Simulation summary

Within PBEsol on r2SCAN geometries, a substitutional Sn impurity at the Ni site (Sn_Ni) in Ni2Si (dinickel silicide) [Pnma, no. 62] (lowest-energy inequivalent site, rich limits bounded by the elemental phases or spontaneous vacancy formation, competing compounds not considered) (remark: not checked against measurements) is found to have a solution energy (Ni-rich, Sn from bulk Sn) of 3.48 eV and a solution energy (Si-rich, Sn from bulk Sn) of 2.54 eV. Within RPBE on rescaled r2SCAN geometries, P bound to the Zr vacancy in ZrSi2 (zirconium disilicide) [Cmcm, no. 63] (P surrounded by 2 Si and 5 Zr, one Si transferred from the Si to the Zr sublattice, including the cost of creating the vacancy, P from PH3 decomposition with H2 evolution, removed Zr relative to the pure element) (remark: not checked against measurements) is found to have a solution energy (without zero-point energy) of 4.00 eV and a solution energy (with zero-point energy from r2SCAN) of 3.82 eV. Within rev-vdW-DF2 on r2SCAN+rVV10 geometries, one Kr atom in non-crystalline Al2SiO5 (most stable location in one simulation box, center-to-nearest-atom distance in undisturbed glass: 2.47 Å, shortest contact: Kr···O 2.85 Å) (remark: not checked against measurements; a learned potential made the glass; bonds of the glass change; counted from a lower form of the glass) is found to have a solution energy (from the free gas, negative if bound) of 1.10 eV. Ti on Nb's site in NbAl3 [I4/mmm] (rich limits set by the pure elements or spontaneous vacancies, ignoring other compounds) was studied in PBEsol on r2SCAN geometries (remark: not checked against measurements), where its solution energy (Nb-rich, Ti from bulk Ti) equals 0.14 eV and its solution energy (Al-rich, Ti from bulk Ti) equals -1.56 eV. A substitutional K impurity at the Ni site (K_Ni) in Ni3Si (trinickel silicide) [Pm-3m, no. 221] (rich limits from the elemental reference phases or the onset of spontaneous vacancy formation, neglecting secondary compound phases) was studied in optB86b-vdW on r2SCAN geometries (remark: not checked against measurements), where its solution energy (Ni-rich, K from bulk K) equals 6.29 eV and its solution energy (Si-rich, K from bulk K) equals 5.69 eV. an extra Sn atom in amorphous HfO2 (charge +4, Fermi level at mid-gap, mean over cells' lowest sites) was studied in PBEsol on r2SCAN geometries (remark: not checked against measurements; a learned potential made the glass), where its solution energy (against bulk Sn) equals 1.99 eV and its solution energy (against a free Sn atom) equals -1.58 eV. Within r2SCAN, a substitutional Ca impurity at the Hf site (Ca_Hf) in HfN (hafnium mononitride) [Fm-3m, no. 225] (remark: not checked against measurements) is found to have a solution energy (against bulk Ca and bulk Hf) of 0.27 eV. Within PBEsol on r2SCAN geometries, a Bi atom occupying an Al lattice site in purple gold [Fm3̄m] (remark: not checked against measurements) is found to have a solution energy (against bulk Bi and bulk Al) of 1.83 eV. amorphous Ta36Si14N50 with one added Ta atom (largest interstitial voids as initial sites, relaxed, arithmetic mean over sites) was studied in r2SCAN (remark: not checked against measurements; a learned potential made the glass; an estimate, as the glass settled further at some sites; the glass settled further at some sites), where its solution energy (against bulk Ta) equals -0.19 eV. An interstitial B atom (B_i) in Ni (nickel) [Fm-3m, no. 225] (spin-polarized FM, ground-state site, coordination number 6 (Ni neighbours), B chemical potential set by α-rhombohedral B) was studied in PBEsol on rescaled RPBE geometries (remark: the same calculation in RPBE missed its lab check on heats of solution), where its solution energy (without zero-point energy) equals 0.17 eV. Within optB86b-vdW on r2SCAN geometries, a substitutional Cr impurity at the Rh site (Cr_Rh) in RhSi (rhodium silicide) [Pnma, no. 62] (remark: not checked against measurements) is found to have a solution energy (against bulk Cr and bulk Rh) of 1.64 eV. Within r2SCAN, a substitutional Y impurity at the Ta site (Y_Ta) in TaC (tantalum monocarbide) [Fm-3m, no. 225] (remark: not checked against measurements) is found to have a solution energy (against bulk Y and bulk Ta) of 0.50 eV. A substitutional Ge impurity at the Si site (Ge_Si) in Ti3SiC2 (titanium silicocarbide) [P63/mmc, no. 194] was studied in RPBE on r2SCAN geometries (remark: not checked against measurements), where its solution energy (against bulk Ge and bulk Si) equals -0.07 eV. Within r2SCAN, C bound to the Pd vacancy in Pd2Si (palladium silicide) [P-62m, no. 189] (Pd vacancy plus C, lowest of the inequivalent sites, 2 Si and 2 Pd around it, vacancy formation energy included, C from diamond, removed Pd relative to pure Pd) (remark: not checked against measurements) is found to have a solution energy (without zero-point energy) of 3.83 eV. A substitutional Sb impurity at the Ir site (Sb_Ir) in IrO2 (iridium dioxide) [P42/mnm, no. 136] was studied in RPBE on r2SCAN geometries (remark: not checked against measurements), where its solution energy (against bulk Sb and bulk Ir) equals -1.02 eV. Within r2SCAN, Cd on N's site in V2N [P-31m] (the lowest of the inequivalent sites) (remark: not checked against measurements) is found to have a solution energy (against bulk Cd and N2) of 9.60 eV. A substitutional Mn impurity at the Nb site (Mn_Nb) in Nb4N3 (niobium nitride) [I4/mmm, no. 139] (energetically preferred site among the inequivalent ones) was studied in PBEsol on r2SCAN geometries (remark: not checked against measurements), where its solution energy (against bulk Mn and bulk Nb) equals 2.04 eV. Within PBEsol on r2SCAN geometries, amorphous Zr2Al2O7 with one added Rh atom (defect charge +3, E_F at mid-gap, mean over cells (lowest-energy site in each)) (remark: not checked against measurements; a learned potential made the glass) is found to have a solution energy (against bulk Rh) of 3.24 eV and a solution energy (against a free Rh atom) of -3.43 eV. Within DD-PBE0 on r2SCAN geometries, amorphous ZrO2 with one added Sn atom (defect charge +2, E_F at mid-gap, mean over cells (lowest-energy site in each)) (remark: not checked against measurements; a learned potential made the glass) is found to have a solution energy (against a free Sn atom) of -3.16 eV. an extra W atom in amorphous GeS2 (charge +4, Fermi level at mid-gap, mean over cells' lowest sites) was studied in PBEsol on r2SCAN geometries (remark: not checked against measurements; a learned potential made the glass; the guest binds to a flaw of the glass in some cells), where its solution energy (against bulk W) equals 3.49 eV and its solution energy (against a free W atom) equals -5.66 eV. A substitutional Sn impurity at the Al site (Sn_Al) in Os-Al compound OsAl [Pm-3m, no. 221] was studied in r2SCAN (remark: not checked against measurements), where its solution energy (against bulk Sn and bulk Al) equals 1.92 eV. Within RPBE on r2SCAN geometries, a substitutional Re impurity at the Si site (Re_Si) in RuSi (ruthenium monosilicide) [Pm-3m, no. 221] (remark: not checked against measurements; may not be converged with the cell's size) is found to have a solution energy (against bulk Re and bulk Si) of 3.41 eV. Within r2SCAN, Co on Au's site in Au [Fm-3m] (remark: not checked against measurements) is found to have a solution energy (against bulk Co) of 0.42 eV. a single La impurity atom in a bond-switched amorphous SiO2 network at ordinary density (defect charge +3, E_F at mid-gap, mean over cells (lowest-energy site in each)) was studied in PBEsol on r2SCAN geometries (remark: not checked against measurements; the glass is a bond-switching model), where its solution energy (against bulk La) equals 0.48 eV and its solution energy (against a free La atom) equals -4.26 eV. A substitutional Cd impurity at the Ta site (Cd_Ta) in Ta5N6 (tantalum nitride) [P63/mcm, no. 193] (energetically preferred site among the inequivalent ones) was studied in PBEsol on r2SCAN geometries (remark: not checked against measurements), where its solution energy (against bulk Cd and bulk Ta) equals 3.60 eV. Within r2SCAN+rVV10 on r2SCAN geometries, amorphous GeS2 with one added Co atom (defect charge +1, E_F at mid-gap, mean over cells (lowest-energy site in each)) (remark: not checked against measurements; a learned potential made the glass; the guest binds to a flaw of the glass in some cells; charge or spin leaves the guest in some cells) is found to have a solution energy (against bulk Co) of 0.30 eV and a solution energy (against a free Co atom) of -4.59 eV. Within PBEsol on rescaled r2SCAN geometries, He trapped at a vacancy of Ru in Ru2Al3 [I4/mmm] (He next to 9 Al and 5 Ru, including the vacancy's formation, He taken from He gas, removed Ru referred to the pure element) (remark: not checked against measurements) is found to have a solution energy (without zero-point energy) of 3.83 eV and a solution energy (with zero-point energy from r2SCAN) of 3.91 eV. Within r2SCAN, amorphous Ge2As3Se5 with one added Ru atom (defect charge +1, E_F at mid-gap, mean over cells (lowest-energy site in each)) (remark: not checked against measurements; a learned potential made the glass; the guest binds to a flaw of the glass in some cells; the glass settled further in some cells) is found to have a solution energy (against bulk Ru) of 0.38 eV and a solution energy (against a free Ru atom) of -5.89 eV. amorphous Pd80Si20 with one added Sb atom (largest interstitial voids as initial sites, relaxed, arithmetic mean over sites) was studied in RPBE on r2SCAN geometries (remark: not checked against measurements; a learned potential made the glass), where its solution energy (against bulk Sb) equals -0.27 eV and its solution energy at the easiest hop's saddle (against bulk Sb) equals 0.52 eV. Within optB86b-vdW on r2SCAN geometries, Mn on C's site in MoC [P-6m2] (remark: not checked against measurements) is found to have a solution energy (against bulk Mn and diamond) of 4.35 eV. an extra Ta atom in amorphous MoN (relaxed from the largest voids, mean over sites) was studied in RPBE on r2SCAN geometries (remark: not checked against measurements; a learned potential made the glass; an estimate, as the glass settled further at some sites), where its solution energy (against bulk Ta) equals -0.90 eV. A substitutional Zr impurity at the Nb site (Zr_Nb) in Nb2N (diniobium nitride) [P-31m, no. 162] was studied in RPBE on r2SCAN geometries (remark: not checked against measurements), where its solution energy (against bulk Zr and bulk Nb) equals -0.51 eV.